the Mg-Zr-Ru-Rh compound MgZrRuRh (space group #216) was studied in HSE06, where its computed band gap equals 0.0 eV.